Computed values

DFT-HSE06 predicts that K12BaY13BiS25 [P1] has a calculated E_g^SOC of 1.44 eV. DFT-HSE06 predicts that rhombohedral Li23Zr12N23 [#146] has a calculated E_g^SOC of 1.61 eV. DFT-HSE06 predicts that Ge2Si17 [R3] has a calculated E_g^SOC of 1.10 eV. r2SCANh predicts that UW4Te11O48 [P-1] has a calculated E_g^SOC of 3.15 eV, a theoretical density of 6.82 g/cm³ and a decomposition energy (negative if stable) of 20 meV/atom. r2SCANh gives triclinic In8Ga24P31N [#1] a calculated E_g^SOC of 1.87 eV, a theoretical density of 4.39 g/cm³ and a decomposition energy (negative if stable) of 48 meV/atom. r2SCANh predicts that monoclinic In11Ga12Ge2P23 [#6] has a calculated E_g^SOC of 0.96 eV, a theoretical density of 4.51 g/cm³ and a decomposition energy (negative if stable) of 59 meV/atom. DFT-HSE06 predicts that monoclinic Bi15CuTi15MoO56 [#5] has a calculated E_g^SOC of 1.32 eV. DFT-HSE06 predicts that triclinic Bi16GeSi11O47(O2) [#1] has a calculated E_g^SOC of 4.62 eV, a theoretical density of 6.61 g/cm³ and a decomposition energy (negative if stable) of 26 meV/atom. DFT-HSE06 gives Cu4Si4As4SeS3 [Pm] a calculated E_g^SOC of 1.17 eV. DFT-HSE06 gives NaLi2Mg6Ga3Te12 [Pmn21] a calculated E_g^SOC of 2.41 eV. DFT-HSE06 gives rhombohedral TlCu7Al6O14 [#148] a calculated E_g^SOC of 2.69 eV. DFT-HSE06 predicts that triclinic Ga23SbB8N32 [#1] has a calculated E_g^SOC of 3.00 eV, a theoretical density of 5.58 g/cm³ and a decomposition energy (negative if stable) of 258 meV/atom.